Simulation summary

I⁺ fragment ion production via e⁻ + SnBr$_{3}$I → SnBr$_{3}$ + I⁺ + 2e⁻ in the gas phase | ωB97M-V//ωB97X-D3(BJ) (remark: not checked against measurements) | reaction threshold energy from thermochemistry at 0 K: 12.59 eV
CF$_{2}$I⁻ + CF$_{3}$ channel of dissociative attachment to C$_{2}$F$_{5}$I in the gas phase, parent molecule: pentafluoroiodoethane | ωB97M-V//ωB97X-D3(BJ) (remark: not checked against measurements) | reaction threshold energy from thermochemistry at 0 K: 1.38 eV
the gas-phase dissociative electron attachment e⁻ + CF3OCF3 → CF3O⁻ + CF3, parent molecule: bis(trifluoromethyl) ether | B2GP-PLYP-D3(BJ)//ωB97X-D3(BJ) (remark: not checked against measurements) | reaction threshold energy from thermochemistry at 0 K: -0.07 eV
gas-phase dissociative electron attachment e⁻ + ZnH(OtBu) → Zn(OtBu) + H⁻ | ωB97M-V//ωB97X-D3(BJ) (remark: not checked against measurements) | reaction threshold energy from thermochemistry at 0 K: 2.73 eV